Computed values

ordered Ta$_{0.5}$Nb$_{0.5}$Ni (Imma, no. 74) / LDA (remark: doubtful: it includes the strain energy of another functional's geometry) / enthalpy of mixing ΔH$_{mix}$ from the P4/nmm end members TaNi and NbNi: 1.137 meV atom⁻¹